{"formula": "hydroxylated α-cristobalite SiO2(101) with 4.9 single silanols per nm²", "case": "reaction O-Y(C5H5)2* + O3 → O-Y(C5H5)(C5H5O3)* (oxidant's insertion; following O-H* + YCp3 → O-Y(C5H5)2* + CpH; the grafted Y is bonded to one O and one OH of the surface), lateral cell area of 1.63 nm²", "xc": "r2SCAN+rVV10", "length of the shorter of the two newly formed C–O bonds in the product [angstrom]": 1.45, "interatomic distance of the longer of the two new C-O bonds after the reaction [angstrom]": 1.46}